DFT results

| Compound | Space group | System | Theory | Remark | Final-state energy for N$_{2}$ dissociation onto adjacent sites (r2SCAN) [eV] |
|---|---|---|---|---|---|
| ordered Li$_{6}$Mg$_{0.25}$Zn$_{1.75}$P | P3m1, no. 156 | (0001) facet | r2SCAN | on the first side of (0001), next to Li, Mg and Zn | -1.49 |
| TiRu$_{2}$OsAl$_{2}$ | P4/mmm, no. 123 | (113) facet | r2SCAN | on (113), next to Al, Os, Ru and Ti | -2.12 |
| ordered YGe$_{0.5}$Si$_{0.5}$ | P2$_{1}$/m, no. 11 | (001) facet | r2SCAN | on (001), next to Si and Y | -2.54 |